Computed values

1. Mg2RuCoSb2 in C2/c: r2SCAN+rVV10 density of states within about 0.4 eV of the Fermi energy 0.499 states/eV per atom, spin polarization near the Fermi level 2.59 %, max. atomic spin moment m$_{s}$ 0.917 μB
2. BaZnP in C2/m, (010) surface, 12.5 Å film: HSE06 hybrid DFT (remark: doubtful: this k-mesh is coarse for a metal) ionization potential (IP) 2.73 eV